* Pa$_{2}$GeO$_{6}$ (P$\bar{1}$): DFT-r2SCAN density ρ 7.79 g/cm^3, energy relative to competing phases 105 meV/atom, cohesive energy 6.93 eV atom⁻¹